DFT results

compound & case & method & remark & result \\
\hline
free-standing (111) slab of polar orthorhombic (Pca21) HfO$_{2}$ with 6 cation layers & polarization along c, 1 OH⁻ added on the face P points toward and 1 H⁺ on the face it points away from, 2 Gd replacing Hf with 1 O vacancy per 45 Å² cell, dopants in the first cation layer of the face P points away from & LDA on r²SCAN+rVV10 geometries & not checked against measurements; includes a lasting rearrangement of the host & solution energy with chemical potentials set by bixbyite-type Gd$_{2}$O$_{3}$ and m-HfO$_{2}$ -0.602 eV per Gd \\
free-standing (-111) slab of monoclinic (P21/c) ZrO$_{2}$ with 6 cation layers & Gd-doped in the first subsurface cation layer, 2 Gd on Zr sites and 1 oxygen vacancy per 44 Å², unpassivated & one-shot HSE06 on r²SCAN+rVV10 orbitals and geometries & not checked against measurements; includes a move of the O vacancy to the surface & solution energy with chemical potentials set by bixbyite-type Gd$_{2}$O$_{3}$ and m-ZrO$_{2}$ 0.166 eV per Gd \\